DFT results

BaYbAsCl (R3m) was studied in r2SCAN+rVV10, where its first-neighbor distance r(Yb–As) equals 2.88 angstrom, its first-neighbor distance r(Yb–Cl) equals 3.08 angstrom and its first-neighbor distance r(Ba–As) equals 3.18 angstrom.
Within r2SCAN, LiSmGe2 (Pnma) is found to have a first-neighbor distance r(Ge–Ge) of 2.50 angstrom, a first-neighbor distance r(Li–Ge) of 2.54 angstrom and a first-neighbor distance r(Sm–Ge) of 3.04 angstrom.
Within r2SCAN, AgZn4Al5 (C2/m) is found to have a first-neighbor distance r(Zn–Al) of 2.75 angstrom and a first-neighbor distance r(Ag–Al) of 2.78 angstrom.
Ag6ThF12 (R-3) was studied in r2SCAN, where its first-neighbor distance r(Ag–F) equals 2.23 angstrom and its first-neighbor distance r(Th–F) equals 2.23 angstrom.
Within r2SCAN+rVV10, YScBiTe (R3m) is found to have a first-neighbor distance r(Sc–Bi) of 2.92 angstrom, a first-neighbor distance r(Sc–Te) of 3.02 angstrom and a first-neighbor distance r(Y–Bi) of 3.12 angstrom.
Within r2SCAN+rVV10, SrCuSn2Se4 (Cmcm) is found to have a first-neighbor distance r(Cu–Se) of 2.42 angstrom, a first-neighbor distance r(Sn–Se) of 2.85 angstrom and a first-neighbor distance r(Sr–Se) of 3.12 angstrom.
Within r2SCAN, Sc2GaP (Cmcm) is found to have a first-neighbor distance r(Ga–Ga) of 2.52 angstrom and a first-neighbor distance r(Sc–P) of 2.54 angstrom.
Within r2SCAN, Ca3Pd2Au2Ge4 (Immm) is found to have a first-neighbor distance r(Ge–Ge) of 2.42 angstrom, a first-neighbor distance r(Pd–Ge) of 2.48 angstrom, a first-neighbor distance r(Au–Ge) of 2.50 angstrom, a first-neighbor distance r(Ca–Au) of 3.22 angstrom and a first-neighbor distance r(Ca–Ge) of 3.26 angstrom.
Within r2SCAN, KFeTaS3 (P21/m) is found to have a first-neighbor distance r(Fe–S) of 2.28 angstrom, a first-neighbor distance r(Ta–S) of 2.45 angstrom and a first-neighbor distance r(K–S) of 3.12 angstrom.
Within r2SCAN, Mg6MnSe8 (Fm-3m) is found to have a first-neighbor distance r(Mn–Se) of 2.55 angstrom and a first-neighbor distance r(Mg–Se) of 2.71 angstrom.
Rb2LiUSe4 (P2/m) was studied in r2SCAN+rVV10, where its first-neighbor distance r(U–Se) equals 2.67 angstrom, its first-neighbor distance r(Li–Se) equals 2.81 angstrom and its first-neighbor distance r(Rb–Se) equals 3.35 angstrom.
Within r2SCAN, Mn3TiS6 (R3) is found to have a first-neighbor distance r(Ti–S) of 2.40 angstrom and a first-neighbor distance r(Mn–S) of 2.41 angstrom.
Within r2SCAN, Er6Zn23 (Fm-3m) is found to have a first-neighbor distance r(Zn–Zn) of 2.55 angstrom and a first-neighbor distance r(Er–Zn) of 3.04 angstrom.
Within r2SCAN+rVV10, Rb4Au2IBr (P2/m) is found to have a first-neighbor distance r(Rb–Au) of 3.41 angstrom, a first-neighbor distance r(Rb–Br) of 3.47 angstrom and a first-neighbor distance r(Rb–I) of 3.56 angstrom.
HgGaAlS4 (I-4) was studied in r2SCAN, where its first-neighbor distance r(Al–S) equals 2.26 angstrom, its first-neighbor distance r(Ga–S) equals 2.28 angstrom and its first-neighbor distance r(Hg–S) equals 2.56 angstrom.
AgScSnS3 (Pnma) was studied in r2SCAN, where its first-neighbor distance r(Ag–S) equals 2.47 angstrom, its first-neighbor distance r(Sn–S) equals 2.56 angstrom and its first-neighbor distance r(Sc–S) equals 2.57 angstrom.
ZrMnPd14 (P4/mmm) was studied in r2SCAN, where its first-neighbor distance r(Mn–Pd) equals 2.77 angstrom, its first-neighbor distance r(Pd–Pd) equals 2.77 angstrom and its first-neighbor distance r(Zr–Pd) equals 2.77 angstrom.
Within r2SCAN, LaRuGeN (P4/nmm) is found to have a first-neighbor distance r(Ge–N) of 1.91 angstrom, a first-neighbor distance r(La–N) of 2.35 angstrom and a first-neighbor distance r(Ru–Ge) of 2.41 angstrom.
Within r2SCAN, HfTiIr2As2 (Pm) is found to have a first-neighbor distance r(Ir–As) of 2.53 angstrom, a first-neighbor distance r(Ti–Ir) of 2.53 angstrom and a first-neighbor distance r(Hf–Ir) of 2.61 angstrom.
Within r2SCAN, ScRh6P4 (P-6) is found to have a first-neighbor distance r(Rh–P) of 2.23 angstrom and a first-neighbor distance r(Sc–P) of 2.87 angstrom.
Within r2SCAN+rVV10, TlAuSnS3 (P21/m) is found to have a first-neighbor distance r(Au–S) of 2.31 angstrom, a first-neighbor distance r(Sn–S) of 2.48 angstrom and a first-neighbor distance r(Tl–S) of 3.09 angstrom.
Within r2SCAN, Ag3B6O10I (Pnma) is found to have a first-neighbor distance r(B–O) of 1.36 angstrom, a first-neighbor distance r(Ag–O) of 2.36 angstrom and a first-neighbor distance r(Ag–I) of 2.69 angstrom.
Within r2SCAN, HfTi3Cu2 (P4mm) is found to have a first-neighbor distance r(Ti–Cu) of 2.65 angstrom and a first-neighbor distance r(Hf–Cu) of 2.86 angstrom.
V3MoO6 (R3) was studied in r2SCAN+U, where its first-neighbor distance r(V–O) equals 1.98 angstrom and its first-neighbor distance r(Mo–O) equals 2.10 angstrom.